{"compound": "(2×1)-reconstructed Si(100) with each dimer atom capped by a single H compared with amorphous SiO₂ bearing 4.1 OH/nm²", "system": "initial uptake of (1,3-cyclohexadiene)(p-cymene)ruthenium with no inhibitor, precursor pressure of 10 Pa", "method": "transition-state theory on optB88-vdW//r2SCAN+rVV10 (no better than guessing on published processes)", "remark": "r2SCAN+rVV10 missed its lab check on sticking probabilities; first steps on ideal surfaces, not a film's selectivity; one patch of a glass that a learned potential made; the limits are for a further step that takes 1 s or no time; the slab has a lower form; this approach missed its lab check on selectivity; uptake on H-terminated Si is rough; uptake on SiO2 may be too low", "lower limit of log10 of the uptake rate on H-terminated Si over that on SiO2 (150 °C)": -10.3, "lower limit of log10 of the uptake rate on H-terminated Si over that on SiO2 (250 °C)": -9.5, "lower limit of log10 of the uptake rate on H-terminated Si over that on SiO2 (350 °C)": -8.4, "upper limit of log10 of the uptake rate on H-terminated Si over that on SiO2 (150 °C)": -3.0, "upper limit of log10 of the uptake rate on H-terminated Si over that on SiO2 (250 °C)": 0.4, "upper limit of log10 of the uptake rate on H-terminated Si over that on SiO2 (350 °C)": 2.2}